Simulation summary

GeSi9 (Cm), P substituting for Si (site 3 of 9), 1 in 27
functional: TPSS
remark: doubtful: it includes the strain energy of another functional's geometry
substitution energy: 0.37 eV